Mn$_6$Fe$_3$Co$_2$Ni in Cm, (001) biaxial strain, ε = +1% | HSE06 | atomic volume 10.1 Å³ per atom
Cr$_2$P (dichromium phosphide) in Fm$\bar{3}$m | PBEsol | ρ$_{calc}$ 5.743 g/cc | average nearest-neighbor distance 2.331 Å | cell length a 5.384 Å | ⟨d$_{NN}$⟩ (P site, 6-fold coordination) 2.331 Å
TiHf$_2$NbO$_8$ in C222 | HSEsol | magnetization M 0.08 μB per atom
Sr2CaNi3O6 in Fmmm | PBE+U | maximum spin magnetic moment on a single atom 1.700 μ_B
Ga$_3$As$_2$Sb in P31m | PET-OMat-S+D3(BJ) (machine-learned potential) | E$_f$ -0.20 eV atom⁻¹
Hf4Fe4Cu2Rh2AlIn3 in Fmm2 | HSE06 (remark: not the ground state) | calculated VBM–CBM gap 0.00 eV
V$_2$NiAl$_2$B$_2$ in Cmmm | r2SCAN (remark: doubtful: it includes the strain energy of another functional's geometry) | E$_f$ -0.66 eV atom⁻¹
MnPd2Pt9 in P4/mmm, on the lattice of MnCo2Pt9 | HSE03 | calculated VBM–CBM gap 0.00 eV
defect chalcopyrite cobalt thiogallate, up-up-down spin configuration | r2SCAN | maximum spin magnetic moment on a single atom 2.411 μ_B | relative energy vs. the run started with all spins parallel -0.251 meV per Co atom
Rh$_2$Al$_2$Sn in P$\bar{3}$m1, using the Rh$_2$In$_2$Sn cell parameters | PET-OMAD-S (machine-learned potential) | C$_{44}$ 40.69 GPa | VRH Poisson's ratio 0.301 | polycrystalline longitudinal sound velocity 4.373 km s⁻¹ | polycrystalline shear wave velocity 2.333 km s⁻¹ | θ$_D$^el 291.3 K
Sc$_4$HfTaCo$_6$ in I4/mmm | HSE12s | calculated VBM–CBM gap 0.00 eV
Na$_3$CrH$_6$ in C2/m, (001) biaxial strain, ε = -0.5% | PBEsol | magnetization M 0.30 μB per atom
NpAu$_2$Sn$_2$ in I4/mmm | HSE06 (remark: not the ground state) | magnetization M 0.86 μB per atom
BaIrPtO$_6$ in P312 | HSE06 | atomic volume 15.3 Å³ per atom
FeCo$_2$Pt$_5$Ni$_2$ in P2/m | r2SCAN | magnetization M 1.11 μB per atom
MnFeAu$_4$Pd$_3$ in P$\bar{1}$, P$\bar{1}$ atomic arrangement with 100% mixed pairs | PET-OMat-S (machine-learned potential) | Voigt–Reuss–Hill shear modulus 39.72 GPa | modulus of elasticity (Hill average) 108.7 GPa | maximum phonon frequency at Γ (simulation cell) 187.1 cm^-1 | ΔE relative to the Cm configuration -0.251 meV atom⁻¹ | VRH Poisson's ratio 0.368 | polycrystalline longitudinal sound velocity 3.686 km s⁻¹